Simulation summary

NbPt₂ (Fd3̄m, no. 227) by HSE12 -> bulk modulus 274 GPa